First-principles data

Compound  Space group  Theory  Magnetic moment per atom [μ_B/atom]
F6 Ir1 Pb1  No. 148  LDA+SOC  0.05
Heusler Co₂MnTi  No. 225  PBEsol  1.22